DFT results

We ran r2SCAN on HfTe (space group Pnma) and found that its average Bader charge of Hf is 1.20 e and its average Bader charge of Te is -1.20 e.
We ran r2SCAN on Th2Fe17H3 (space group R-3m) and found that its average Bader charge of Th is 1.72 e, its average Bader charge of Fe is -0.11 e and its average Bader charge of H is -0.52 e.
We ran r²SCAN+rVV10 on FeNbTe2 (space group Pmna) and found that its average Bader charge of Fe is 0.10 e, its average Bader charge of Nb is 1.02 e and its average Bader charge of Te is -0.56 e.
When RhPtAl (space group Pnma) is calculated with r2SCAN, the average Bader charge of Rh is -0.70 e, the average Bader charge of Pt is -1.47 e and the average Bader charge of Al is 2.18 e.